A Si atom (in C3H9Si; bonded to 3 C, and to Si of the surface) of the adsorbed product of the step SiMe3Cl → SiMe3* + Cl* on bare Si(100) in the p(2×2) buckled-dimer reconstruction (adsorbed at a surface density of 0.85 × 10¹⁴ per cm²) was studied in r2SCAN+rVV10 (remark: the product may have lower forms), where its shortest Si–C bond equals 1.87 angstrom, its Si-C bond length (max) equals 1.88 angstrom, its Si–Si(surface) bond distance equals 2.35 angstrom and its height above the topmost non-hydrogen atom of the adsorbate-free surface equals 1.9 angstrom.
Within r2SCAN+rVV10, a Si atom (in C3H9Si; bonded to 3 C, and to O of the surface) of reacted SiMe3(OMe) (split into C3H9Si (on O) and CH3O (on Hf)) on hydroxylated monoclinic HfO₂(1̄11) surface (2.3 terminal OH/nm², 2.3 bridging OH/nm²) (adsorbed at a surface density of 0.76 × 10¹⁴ per cm²) (remark: other products may be lower) is found to have a shortest Si–C bond of 1.85 angstrom, a Si-C bond length (max) of 1.86 angstrom, a Si(adsorbate)-O(surface) bond distance of 1.69 angstrom and a height above the topmost non-hydrogen atom of the adsorbate-free surface of 2.0 angstrom.